At the PBEsol+DMFT level, a neutral Pb antisite on the K site in PbCuK₂N₆O₁₂ (space group Fmmm) (44-atom host supercell) shows a maximum PM-phase persistent d-shell moment of 0.779 μB and a largest instantaneous d-shell magnetic moment of 0.921 μB.
According to DFT (PBEsol), a slab cut parallel to the (001) plane of AuY₅Te₄ (thickness t ≈ 9 Å (ordered-cell indices), Gd substitution at the outermost Y sites) has an electronic density of states near the Fermi level (within about 0.2 eV) of 1.757 states/eV per atom, a spin polarization around the Fermi energy of -69.09 % and a largest local spin magnetic moment μ_spin of 6.960 μB.